Computed values

the Sc-Mg-Ag compound Sc4MgAg5 (space group P4/mmm, no. 123) was studied in r2SCAN (remark: metallic, and in good metals electrons carry most of the heat), where its bulk-to-shear modulus ratio equals 2.49, its compressional wave velocity equals 4.51 km/s, its shear wave velocity equals 2.31 km/s, its average sound velocity equals 2.59 km/s, its Debye characteristic temperature equals 286 K and its κ_ph,min equals 0.70 W m-1 K-1. TaW2MnB4 (space group Pmm2) was studied in r2SCAN (remark: metallic, and in good metals electrons carry most of the heat), where its bulk-to-shear modulus ratio equals 1.45, its compressional wave velocity equals 6.62 km/s, its shear wave velocity equals 3.97 km/s, its average sound velocity equals 4.39 km/s, its Debye characteristic temperature equals 603 K and its κ_ph,min equals 1.7 W m-1 K-1. O9SeThV2 (space group Pbcm, no. 57) was studied in r2SCAN, where its bulk-to-shear modulus ratio equals 2.74, its compressional wave velocity equals 5.57 km/s, its shear wave velocity equals 2.76 km/s, its average sound velocity equals 3.10 km/s, its Debye characteristic temperature equals 385 K and its κ_ph,min equals 1.1 W m-1 K-1. the Sr-Zn-Sn-Bi compound Sr2Zn4Sn3Bi (space group P-4m2, no. 115) was studied in r2SCAN (remark: metallic, and in good metals electrons carry most of the heat), where its bulk-to-shear modulus ratio equals 2.66, its compressional wave velocity equals 3.39 km/s, its shear wave velocity equals 1.70 km/s, its average sound velocity equals 1.90 km/s, its Debye characteristic temperature equals 193 K and its κ_ph,min equals 0.44 W m-1 K-1. Within r2SCAN+rVV10, La2SeS2 (space group Immm) is found to have a bulk-to-shear modulus ratio of 3.29, a compressional wave velocity of 4.12 km/s, a shear wave velocity of 1.91 km/s, an average sound velocity of 2.16 km/s, a Debye characteristic temperature of 200 K and a κ_ph,min of 0.43 W m-1 K-1. the Ba-Zn compound Ba3Zn5 (space group P6_3/mmc, no. 194) was studied in r2SCAN (remark: metallic, and in good metals electrons carry most of the heat), where its bulk-to-shear modulus ratio equals 2.28, its compressional wave velocity equals 3.01 km/s, its shear wave velocity equals 1.58 km/s, its average sound velocity equals 1.77 km/s, its Debye characteristic temperature equals 174 K and its κ_ph,min equals 0.38 W m-1 K-1. the scandium nickel iridium silicide ScNiIrSi2 (space group I-4m2, no. 119) was studied in r2SCAN (remark: metallic, and in good metals electrons carry most of the heat), where its bulk-to-shear modulus ratio equals 2.19, its compressional wave velocity equals 5.86 km/s, its shear wave velocity equals 3.12 km/s, its average sound velocity equals 3.49 km/s, its Debye characteristic temperature equals 424 K and its κ_ph,min equals 1.1 W m-1 K-1. ScNiAu2 (space group I-4m2) was studied in r2SCAN (remark: metallic, and in good metals electrons carry most of the heat), where its bulk-to-shear modulus ratio equals 2.67, its compressional wave velocity equals 4.17 km/s, its shear wave velocity equals 2.09 km/s, its average sound velocity equals 2.34 km/s, its Debye characteristic temperature equals 277 K and its κ_ph,min equals 0.73 W m-1 K-1. Within r2SCAN+rVV10, STa2Te3 (space group P-1, no. 2) (remark: metallic, and in good metals electrons carry most of the heat) is found to have a bulk-to-shear modulus ratio of 1.70, a compressional wave velocity of 2.89 km/s, a shear wave velocity of 1.66 km/s, an average sound velocity of 1.84 km/s, a Debye characteristic temperature of 186 K and a κ_ph,min of 0.40 W m-1 K-1. Co2TaGa (space group Fm-3m) was studied in r2SCAN (remark: metallic, and in good metals electrons carry most of the heat), where its bulk-to-shear modulus ratio equals 2.06, its compressional wave velocity equals 5.52 km/s, its shear wave velocity equals 3.00 km/s, its average sound velocity equals 3.34 km/s, its Debye characteristic temperature equals 424 K and its κ_ph,min equals 1.2 W m-1 K-1. the Dy-Al compound DyAl3 (space group R-3m, no. 166) was studied in r2SCAN (remark: metallic, and in good metals electrons carry most of the heat), where its bulk-to-shear modulus ratio equals 1.37, its compressional wave velocity equals 5.43 km/s, its shear wave velocity equals 3.30 km/s, its average sound velocity equals 3.64 km/s, its Debye characteristic temperature equals 405 K and its κ_ph,min equals 0.93 W m-1 K-1. Within r2SCAN+U, the barium scandium molybdenum oxide Ba2ScMoO6 (space group I4/mmm, no. 139) is found to have a bulk-to-shear modulus ratio of 1.81, a compressional wave velocity of 6.69 km/s, a shear wave velocity of 3.77 km/s, an average sound velocity of 4.20 km/s, a Debye characteristic temperature of 521 K and a κ_ph,min of 1.4 W m-1 K-1. YAlS3 (space group R-3) was studied in r2SCAN, where its bulk-to-shear modulus ratio equals 2.42, its compressional wave velocity equals 6.38 km/s, its shear wave velocity equals 3.29 km/s, its average sound velocity equals 3.69 km/s, its Debye characteristic temperature equals 397 K and its κ_ph,min equals 0.94 W m-1 K-1. Fe3InSn2 (space group P6/mmm) was studied in r2SCAN (remark: metallic, and in good metals electrons carry most of the heat), where its bulk-to-shear modulus ratio equals 1.65, its compressional wave velocity equals 4.73 km/s, its shear wave velocity equals 2.74 km/s, its average sound velocity equals 3.04 km/s, its Debye characteristic temperature equals 344 K and its κ_ph,min equals 0.82 W m-1 K-1. Within r2SCAN, SrMgRu2Ge2 (space group P4mm) (remark: metallic, and in good metals electrons carry most of the heat) is found to have a bulk-to-shear modulus ratio of 1.74, a compressional wave velocity of 4.37 km/s, a shear wave velocity of 2.49 km/s, an average sound velocity of 2.77 km/s, a Debye characteristic temperature of 302 K and a κ_ph,min of 0.70 W m-1 K-1. Within r2SCAN+rVV10, the barium scandium indium telluride Ba2ScInTe5 (space group Cmc2_1, no. 36) is found to have a bulk-to-shear modulus ratio of 1.82, a compressional wave velocity of 3.21 km/s, a shear wave velocity of 1.81 km/s, an average sound velocity of 2.01 km/s, a Debye characteristic temperature of 183 K and a κ_ph,min of 0.35 W m-1 K-1. Within r2SCAN, the barium calcium ruthenium silicide BaCaRu2Si2 (space group P4mm, no. 99) (remark: metallic, and in good metals electrons carry most of the heat) is found to have a bulk-to-shear modulus ratio of 1.25, a compressional wave velocity of 3.85 km/s, a shear wave velocity of 2.40 km/s, an average sound velocity of 2.64 km/s, a Debye characteristic temperature of 275 K and a κ_ph,min of 0.59 W m-1 K-1. Within r2SCAN, the gold zinc antimonide AuZnSb (space group F-43m, no. 216) (remark: metallic, and in good metals electrons carry most of the heat) is found to have a bulk-to-shear modulus ratio of 6.96, a compressional wave velocity of 3.28 km/s, a shear wave velocity of 1.14 km/s, an average sound velocity of 1.29 km/s, a Debye characteristic temperature of 138 K and a κ_ph,min of 0.40 W m-1 K-1. Within r2SCAN, the Co-Ni compound Co3Ni (space group R-3m, no. 166) (remark: metallic, and in good metals electrons carry most of the heat) is found to have a bulk-to-shear modulus ratio of 2.13, a compressional wave velocity of 6.24 km/s, a shear wave velocity of 3.35 km/s, an average sound velocity of 3.74 km/s, a Debye characteristic temperature of 506 K and a κ_ph,min of 1.5 W m-1 K-1. Within r2SCAN, Na2Mo3Te3O16 (space group C2) is found to have a bulk-to-shear modulus ratio of 1.68, a compressional wave velocity of 3.62 km/s, a shear wave velocity of 2.08 km/s, an average sound velocity of 2.31 km/s, a Debye characteristic temperature of 285 K and a κ_ph,min of 0.74 W m-1 K-1. GeS2Sr (space group Pm, no. 6) was studied in r2SCAN, where its bulk-to-shear modulus ratio equals 1.64, its compressional wave velocity equals 4.67 km/s, its shear wave velocity equals 2.71 km/s, its average sound velocity equals 3.01 km/s, its Debye characteristic temperature equals 313 K and its κ_ph,min equals 0.68 W m-1 K-1. the rubidium potassium arsenide RbK5As2 (space group P3m1, no. 156) was studied in r2SCAN+rVV10, where its bulk-to-shear modulus ratio equals 1.99, its compressional wave velocity equals 3.25 km/s, its shear wave velocity equals 1.78 km/s, its average sound velocity equals 1.99 km/s, its Debye characteristic temperature equals 177 K and its κ_ph,min equals 0.34 W m-1 K-1. HfPS5Tl (space group P-1, no. 2) was studied in r2SCAN+rVV10, where its bulk-to-shear modulus ratio equals 1.89, its compressional wave velocity equals 2.64 km/s, its shear wave velocity equals 1.47 km/s, its average sound velocity equals 1.64 km/s, its Debye characteristic temperature equals 167 K and its κ_ph,min equals 0.36 W m-1 K-1. the Sc-Mg-Ir-Al compound Sc2MgIr4Al (space group P4/mmm, no. 123) was studied in r2SCAN (remark: metallic, and in good metals electrons carry most of the heat), where its bulk-to-shear modulus ratio equals 2.02, its compressional wave velocity equals 5.03 km/s, its shear wave velocity equals 2.74 km/s, its average sound velocity equals 3.06 km/s, its Debye characteristic temperature equals 367 K and its κ_ph,min equals 0.95 W m-1 K-1. Within r2SCAN+rVV10, K4SiS4 (space group P42/nmc) is found to have a bulk-to-shear modulus ratio of 2.35, a compressional wave velocity of 4.41 km/s, a shear wave velocity of 2.30 km/s, an average sound velocity of 2.57 km/s, a Debye characteristic temperature of 253 K and a κ_ph,min of 0.55 W m-1 K-1. Within r2SCAN, the Mn-Ni-Ir-Al compound MnNiIrAl (space group F-43m, no. 216) (remark: metallic, and in good metals electrons carry most of the heat) is found to have a bulk-to-shear modulus ratio of 2.16, a compressional wave velocity of 5.53 km/s, a shear wave velocity of 2.96 km/s, an average sound velocity of 3.30 km/s, a Debye characteristic temperature of 417 K and a κ_ph,min of 1.1 W m-1 K-1. Within r2SCAN, the bismuth rhenium oxide Bi3ReO8 (space group I2_13, no. 199) is found to have a bulk-to-shear modulus ratio of 1.89, a compressional wave velocity of 2.97 km/s, a shear wave velocity of 1.66 km/s, an average sound velocity of 1.84 km/s, a Debye characteristic temperature of 217 K and a κ_ph,min of 0.55 W m-1 K-1. Sc2Cu2Zn15 (space group R-3m) was studied in r2SCAN (remark: metallic, and in good metals electrons carry most of the heat), where its bulk-to-shear modulus ratio equals 2.00, its compressional wave velocity equals 4.88 km/s, its shear wave velocity equals 2.67 km/s, its average sound velocity equals 2.98 km/s, its Debye characteristic temperature equals 363 K and its κ_ph,min equals 0.95 W m-1 K-1. Within r2SCAN, GePZr4 (space group P4/mcc, no. 124) (remark: metallic, and in good metals electrons carry most of the heat) is found to have a bulk-to-shear modulus ratio of 1.40, a compressional wave velocity of 6.23 km/s, a shear wave velocity of 3.77 km/s, an average sound velocity of 4.17 km/s, a Debye characteristic temperature of 463 K and a κ_ph,min of 1.1 W m-1 K-1. Within r2SCAN, CLa2N2O4Si (space group P-1, no. 2) is found to have a bulk-to-shear modulus ratio of 2.27, a compressional wave velocity of 5.52 km/s, a shear wave velocity of 2.91 km/s, an average sound velocity of 3.25 km/s, a Debye characteristic temperature of 401 K and a κ_ph,min of 1.1 W m-1 K-1. AgZn2GaSe4 (space group I-42m) was studied in r2SCAN, where its bulk-to-shear modulus ratio equals 2.59, its compressional wave velocity equals 4.15 km/s, its shear wave velocity equals 2.09 km/s, its average sound velocity equals 2.35 km/s, its Debye characteristic temperature equals 243 K and its κ_ph,min equals 0.56 W m-1 K-1. KO8S2V (space group R-3, no. 148) was studied in r2SCAN+U, where its bulk-to-shear modulus ratio equals 1.03, its compressional wave velocity equals 4.57 km/s, its shear wave velocity equals 2.97 km/s, its average sound velocity equals 3.25 km/s, its Debye characteristic temperature equals 410 K and its κ_ph,min equals 1.0 W m-1 K-1.